Calculations on ZrTaS4 [Cm] with r²SCAN-L yield a theoretical energy gap of 0.00 eV. Calculations on VAu [Pmma] with PET-OMAD-S (machine-learned potential) yield a cell volume per atom of 14.7 Å³ per atom. Calculations on KOsF6 [R-3] with DFT-r2SCAN yield a theoretical energy gap of 2.06 eV. Calculations on Au3GeBi2 [I4/mmm] with OFR2 yield a ΔHf of 0.07 eV/atom. With DFT (LDA), we obtain for V3S2 [I4/mmm] a ΔHf of -0.86 eV/atom. With PET-OMat-S (machine-learned potential), we obtain for WRuCoIr [Pmmm] an incompressibility of 293 GPa. With DFT-HSE06, we obtain for Cs3Br2I [P-3m1] (constrained to the Cs3Cl2I lattice) a theoretical energy gap of 5.06 eV. Calculations on Ba2AgAuO4 [C2/m] with DFT-HSE06 yield a theoretical energy gap of 2.57 eV.